Formula  Symmetry  Functional  Electron effective mass m* [m0]
hexagonal Rb5AgP2  P63/mmc  r2SCAN+rVV10  0.27
tetragonal MnCrAsO6  P42nm  r2SCAN+U  1.20
orthorhombic CsK4Br5  Immm  r2SCAN+rVV10  0.39
KMn2PdBr8  P-1  r2SCAN+U+rVV10  1.70
KMnP  P4/nmm  r2SCAN  1.60
monoclinic K2NaPbF6  P21/c  r2SCAN  4.10
orthorhombic Ba5Ge2Te2  Cmce  r2SCAN+rVV10  0.87
monoclinic RbFeCrF6  C2  r2SCAN+U  19.00